F-substituted bixbyite In2O3(111) (initially bare, 1.7 O nm⁻² replaced, 2 F for each), reaction O(surface) + F2(g) → 2 F(surface) + 1/2 O2(g), 1.78 nm² surface cell / HSE06//r²SCAN+rVV10 (remark: not checked against measurements) / cumulative average reaction energy up to this coverage, starting from zero: -5.17 eV
hydroxylated wurtzite ZnO(0001) (5.6 bridging OH/nm²) with 0.9 OH/nm² exchanged for Br, reaction OH(surface) + HBr(g) → Br(surface) + H2O(g), 1.08 nm² surface cell / RPBE//r²SCAN+rVV10 (remark: not checked against measurements; a rebuilt layer, which a real surface needn't reach; the polar slab has an unscreened field) / cumulative average reaction energy up to this coverage, starting from zero: -1.34 eV
Mo(110) slab, initially bare, with Br surface coverage of 3.6 atoms per square nanometre, reaction Br(g) → Br(surface), 0.84 nm² surface cell / rev-vdW-DF2//r²SCAN+rVV10 (remark: r2SCAN+rVV10 missed its lab check) / cumulative average reaction energy up to this coverage, starting from zero: -4.08 eV
initially unpassivated, dimerized germanium (100) in the buckled p(2×2) structure, after adsorbing 9.4 oxygen atoms per nm², reaction 1/2 O2(g) → O(surface), 1.28 nm² surface cell / r²SCAN+rVV10 (remark: this method missed its lab check on metals; a rebuilt layer, which a real surface needn't reach) / cumulative average reaction energy up to this coverage, starting from zero: -2.81 eV / average reaction energy from 6.2 per nm² to this coverage: -2.91 eV
monolayer MoS2, after replacing 8.6 S per nm² by 2 O each, reaction S(surface) + O2(g) → 2 O(surface) + 1/2 S2(g), 1.40 nm² cell / r²SCAN+rVV10 (remark: not checked against measurements; a rebuilt layer, which a real surface needn't reach) / cumulative average reaction energy up to this coverage, starting from zero: -1.73 eV
H-saturated Si(111) (one H bonded to each top Si atom) after 5.2 HF per nm² have been adsorbed, reaction HF(g) → HF(surface, split or whole), 1.15 nm² surface cell / HSE06//r²SCAN+rVV10 (remark: r2SCAN+rVV10 missed its lab check on metals; a rebuilt layer, which a real surface needn't reach) / cumulative average reaction energy up to this coverage, starting from zero: -0.88 eV / average reaction energy from 3.5 per nm² to this coverage: -0.77 eV
reconstructed fluorinated monoclinic ZrO2(-111) surface bearing F, after adsorption of 3.0 HF/nm², reaction HF(g) → HF(surface, split or whole), 1.33 nm² surface cell / RPBE//r²SCAN+rVV10 (remark: not checked against measurements; a rebuilt layer, which a real surface needn't reach) / cumulative average reaction energy up to this coverage, starting from zero: -0.28 eV / average reaction energy from 1.5 per nm² to this coverage: -0.48 eV
Cu(110) slab, initially bare, with S surface coverage of 1.4 atoms per square nanometre, reaction 1/2 S2(g) → S(surface), 0.72 nm² surface cell / r²SCAN+rVV10 (remark: this method missed its lab check) / cumulative average reaction energy up to this coverage, starting from zero: -2.78 eV
Al(111) slab, initially bare, with Cl surface coverage of 1.2 atoms per square nanometre, reaction 1/2 Cl2(g) → Cl(surface), 0.83 nm² surface cell / r²SCAN+rVV10 (remark: this method missed its lab check) / cumulative average reaction energy up to this coverage, starting from zero: -2.23 eV
restructured a-HfO2 with F after substituting 2 F for each of 2.5 O atoms per nm², reaction O(surface) + F2(g) → 2 F(surface) + 1/2 O2(g), 1.20 nm² surface cell / RPBE//r²SCAN+rVV10 (remark: not checked against measurements; a rebuilt layer, which a real surface needn't reach; one patch of a glass that a learned potential made; the slab may be too thin) / cumulative average reaction energy up to this coverage, starting from zero: -4.34 eV
β-Si3N4 (10-10) facet modified from the bare state by swapping out 2 N for 3 O at a coverage of 0.8 swaps per nm², reaction 2 N(surface) + 3 H2O(g) → 3 O(surface) + 2 NH3(g), 1.32 nm² surface cell / rev-vdW-DF2//r²SCAN+rVV10 (remark: not checked against measurements; a rebuilt layer, which a real surface needn't reach) / cumulative average reaction energy up to this coverage, starting from zero: -6.77 eV
originally bare TiN(100) in which 11.2 N per nm² were replaced by 2 O apiece, reaction N(surface) + 2 H2O(g) → 2 O(surface) + NH3(g) + 1/2 H2(g), 0.71 nm² surface cell / RPBE//r²SCAN+rVV10 (remark: not checked against measurements; a rebuilt layer, which a real surface needn't reach) / cumulative average reaction energy up to this coverage, starting from zero: -1.87 eV / average reaction energy from 8.4 per nm² to this coverage: -1.67 eV
Ru(0001) slab, initially bare, with N surface coverage of 4.0 atoms per square nanometre, reaction 1/2 N2(g) → N(surface), 0.76 nm² surface cell / rev-vdW-DF2//r²SCAN+rVV10 (remark: r2SCAN+rVV10 missed its lab check) / cumulative average reaction energy up to this coverage, starting from zero: -1.10 eV / average reaction energy from 1.3 per nm² to this coverage: -1.02 eV
rearranged configuration of the OH-covered amorphous InGaZnO4 surface after exchange of 3.4 OH groups per nm² for Br, reaction OH(surface) + HBr(g) → Br(surface) + H2O(g), 1.16 nm² surface cell / RPBE//r²SCAN+rVV10 (remark: not checked against measurements; a rebuilt layer, which a real surface needn't reach; one patch of a glass that a learned potential made) / cumulative average reaction energy up to this coverage, starting from zero: -0.75 eV / average reaction energy from 1.7 per nm² to this coverage: -0.64 eV
Ag(100) slab, initially bare, with Br surface coverage of 6.0 atoms per square nanometre, reaction Br(g) → Br(surface), 1.33 nm² surface cell / r²SCAN+rVV10 (remark: this method missed its lab check) / cumulative average reaction energy up to this coverage, starting from zero: -3.21 eV
rearranged form of fluorinated β-Ga2O3(010), with terminal F and bridging F, after replacing 0.7 O per nm² by 2 F each, reaction O(surface) + F2(g) → 2 F(surface) + 1/2 O2(g), 1.37 nm² surface cell / r²SCAN+rVV10 (remark: not checked against measurements) / cumulative average reaction energy up to this coverage, starting from zero: -4.00 eV
initially clean α-MoO3(010) surface with 5.4 O atoms per nm² each replaced by 2 F, reaction O(surface) + 2 HF(g) → 2 F(surface) + H2O(g), 1.29 nm² surface cell / RPBE//r²SCAN+rVV10 (remark: not checked against measurements; a rebuilt layer, which a real surface needn't reach; the slab may be too thin) / cumulative average reaction energy up to this coverage, starting from zero: -0.41 eV / average reaction energy from 3.1 per nm² to this coverage: -0.47 eV
Br adsorbed on clean NiAl(110), coverage 1.1 nm⁻², reaction Br(g) → Br(surface), 0.92 nm² surface cell / r²SCAN+rVV10 (remark: this method missed its lab check) / cumulative average reaction energy up to this coverage, starting from zero: -3.09 eV
rearranged form of α-cristobalite SiO2(101) with NH2, after replacing 0.6 NH2 per nm² by Cl, reaction NH2(surface) + 1/2 Cl2(g) → Cl(surface) + 1/2 N2(g) + H2(g), 1.63 nm² surface cell / r²SCAN+rVV10 (remark: not checked against measurements; the surface is metastable, as it has a lower form) / cumulative average reaction energy up to this coverage, starting from zero: -0.23 eV
initially bare Si0.5Ge0.5(100), with buckled dimers (p(2×2)), after adsorbing 6.5 Br per nm², reaction Br(g) → Br(surface), 1.23 nm² surface cell / r²SCAN+rVV10 (remark: this method missed its lab check on metals; one random arrangement of the alloy) / cumulative average reaction energy up to this coverage, starting from zero: -3.37 eV
AlN(10-10), with one NH2 on each top Al and one H on each top N, after replacing 2.2 NH2 per nm² by F, reaction NH2(surface) + HF(g) → F(surface) + NH3(g), 0.93 nm² surface cell / rev-vdW-DF2//r²SCAN+rVV10 (remark: not checked against measurements) / cumulative average reaction energy up to this coverage, starting from zero: -1.38 eV / average reaction energy from 1.1 per nm² to this coverage: -1.40 eV
W(110) slab, initially bare, with F surface coverage of 28.3 atoms per square nanometre, reaction 1/2 F2(g) → F(surface), 0.85 nm² surface cell / rev-vdW-DF2//r²SCAN+rVV10 (remark: r2SCAN+rVV10 missed its lab check; a rebuilt layer, which a real surface needn't reach) / cumulative average reaction energy up to this coverage, starting from zero: -3.51 eV / average reaction energy from 21.2 per nm² to this coverage: -3.17 eV
I adsorbed on clean RuAl(110), coverage 12.0 nm⁻², reaction 1/2 I2(g) → I(surface), 1.00 nm² surface cell / RPBE//r²SCAN+rVV10 (remark: r2SCAN+rVV10 missed its lab check; a rebuilt layer, which a real surface needn't reach; r2SCAN+rVV10's magnetism here may be an artefact) / cumulative average reaction energy up to this coverage, starting from zero: -0.66 eV / average reaction energy from 8.0 per nm² to this coverage: 0.02 eV
Cl-substituted bixbyite Y2O3(111) (initially bare, 0.5 O nm⁻² replaced, 2 Cl for each), reaction O(surface) + 2 HCl(g) → 2 Cl(surface) + H2O(g), 1.94 nm² surface cell / r²SCAN+rVV10 (remark: not checked against measurements) / cumulative average reaction energy up to this coverage, starting from zero: -3.94 eV
initially bare CoSi2(111), ending in a Si-Co-Si trilayer, after adsorbing 3.6 F per nm², reaction F(g) → F(surface), 1.10 nm² surface cell / RPBE//r²SCAN+rVV10 (remark: not checked against measurements) / cumulative average reaction energy up to this coverage, starting from zero: -4.50 eV
F adsorbed on clean InP(110), coverage 10.9 nm⁻², reaction HF(g) → F(surface) + 1/2 H2(g), 1.47 nm² surface cell / RPBE//r²SCAN+rVV10 (remark: r2SCAN+rVV10 missed its lab check on metals; a rebuilt layer, which a real surface needn't reach) / cumulative average reaction energy up to this coverage, starting from zero: -0.30 eV
initially bare NiSi(010), in the setting Pnma, whose b is the shortest axis, after adsorbing 3.5 I per nm², reaction 1/2 I2(g) → I(surface), 1.13 nm² cell / RPBE//r²SCAN+rVV10 (remark: not checked against measurements; a rebuilt layer, which a real surface needn't reach; the starting surface has a lower form) / cumulative average reaction energy up to this coverage, starting from zero: -0.98 eV / average reaction energy from 0.9 per nm² to this coverage: -0.89 eV
Pt(111) slab, initially bare, with H surface coverage of 15.0 atoms per square nanometre, reaction 1/2 H2(g) → H(surface), 0.80 nm² surface cell / r²SCAN+rVV10 (remark: this method missed its lab check; a rebuilt layer, which a real surface needn't reach; r2SCAN+rVV10's magnetism here may be an artefact) / cumulative average reaction energy up to this coverage, starting from zero: -0.48 eV / average reaction energy from 11.2 per nm² to this coverage: -0.40 eV
initially bare amorphous Al2O3, after replacing 9.9 O per nm² by 2 F each, reaction O(surface) + F2(g) → 2 F(surface) + 1/2 O2(g), 1.11 nm² cell / r²SCAN+rVV10 (remark: not checked against measurements; a rebuilt layer, which a real surface needn't reach; one patch of a glass that a learned potential made; the slab may be too thin) / cumulative average reaction energy up to this coverage, starting from zero: -5.03 eV
HCl-adsorbed GaN(10-10) (surface density 4.1 HCl nm⁻², no preadsorbed species), reaction HCl(g) → HCl(surface, split or whole), 0.99 nm² surface cell / (RPA+rSE)@PBEsol//r²SCAN+rVV10 (remark: not checked against measurements) / cumulative average reaction energy up to this coverage, starting from zero: -3.05 eV
originally bare MgO(100) in which 5.7 O per nm² were replaced by 2 Cl apiece, reaction O(surface) + Cl2(g) → 2 Cl(surface) + 1/2 O2(g), 1.41 nm² surface cell / HSE06//r²SCAN+rVV10 (remark: not checked against measurements; a rebuilt layer, which a real surface needn't reach) / cumulative average reaction energy up to this coverage, starting from zero: -0.26 eV
previously adsorbate-free (110) face of rutile-structure SnO2 in which 2 chlorine atoms take the place of each of 7.0 oxygen atoms per nm², reaction O(surface) + 2 HCl(g) → 2 Cl(surface) + H2O(g), 1.29 nm² surface cell / r²SCAN+rVV10 (remark: not checked against measurements; a rebuilt layer, which a real surface needn't reach; sensitive to the slab's thickness) / cumulative average reaction energy up to this coverage, starting from zero: -0.96 eV / average reaction energy from 4.7 per nm² to this coverage: 0.67 eV